Calculated properties

cuprite (cuprous oxide), oxygen-site arsenic by DD-RSH-CAM (remark: this charge state isn't settled) -> d_min(As–Cu), q = 0 2.22 Å, off-centre displacement of the As atom at charge 0 0.35 Å, d_min(As–Cu), q = -1 2.22 Å, off-centre displacement of the As atom at charge -1 0.19 Å